beta-Al₂O₅Ti (Cmcm) | WC | calculated largest E_g near the Fermi energy 3.041 eV | calculated occupied-unoccupied gap 3.041 eV
monoclinic Cl₆HgPdTl₂ (C2/m), In-for-Tl substitution, 1 in 6 | HSE06 | calculated largest E_g near the Fermi energy 2.417 eV | calculated occupied-unoccupied gap 2.417 eV
K2NaInP2 (C2/c) | HSE06 | calculated largest E_g near the Fermi energy 1.926 eV | calculated occupied-unoccupied gap 1.926 eV
Cu2MnSiSe4 (Pmn21), Pd substituting for Cu, 1 in 8 | HSE06 | calculated largest E_g near the Fermi energy 1.036 eV | calculated occupied-unoccupied gap 1.036 eV | total magnetic moment per cell 19 μB | maximum atom-resolved spin moment 4.546 μB